tetragonal Ca2MgInO (P4/mmm, no. 123) by LDA (remark: doubtful: the cell and its end members may not have kept one structure) -> energy of mixing from Ca3InO and Mg3InO in the Pm-3m structure -27.52 meV/atom